Computed values

Within r²SCAN, K3CuCd2F9 [C2/m, no. 12] is found to have an electron effective mass m_e* along the b direction of 3.5 m_0 and an electron effective mass at 21° from [101] of 8.3 m_0.
Within r2SCAN+U, K2FeMo2O8·2H2O [P-1, no. 2] is found to have an electron effective mass at 4° from the a axis of 3.2 m_0, an effective electron mass at 18° to the b* axis of 13 m_0 and an effective mass of electrons at an angle of 20° to the crystallographic c axis of 14 m_0.
Within r²SCAN, Na2S5 [Pnma, no. 62] is found to have an electron effective mass m_e* along the b direction of 1.4 m_0, an effective electron mass in the c direction of 1.6 m_0 and an electron effective mass along a of 3.7 m_0.
Within r²SCAN, Zn2Sn3O8 [C2/m, no. 12] is found to have an effective mass of electrons at an angle of 2° to the crystallographic c axis of 0.24 m_0, an electron effective mass m_e* along the b direction of 0.25 m_0 and a m_e* at 2° from the (100) plane normal of 0.27 m_0.
PbSe3 [P21/m] was studied in r2SCAN+rVV10, where its electron effective mass m_e* along the b direction equals 0.20 m_0, its electron effective mass m_e* at 8° from the (001) normal equals 0.21 m_0 and its electron effective mass at 8° from the a axis equals 0.99 m_0.
Within r²SCAN, ordered K0.5Na0.5AsO3 [C2/c, no. 15] is found to have an effective mass of electrons at an angle of 7° to the crystallographic c axis of 0.48 m_0, an electron effective mass m_e* along the b direction of 0.60 m_0 and a m_e* at 7° from the (100) plane normal of 0.63 m_0.
Within r2SCAN+rVV10, CsMnSb [P4/nmm] is found to have an electron effective mass in the ab plane of 0.38 m_0 and an effective electron mass in the c direction of 1.2 m_0.
CoZrF6 [R-3m, no. 166] was studied in r2SCAN+U, where its electron effective mass in the ab plane equals 13 m_0 and its effective electron mass in the c direction equals 9.2 m_0.